HSE06 gives Ti2HfNbC4 (space group P4mm) a volume of 11 A^3/atom.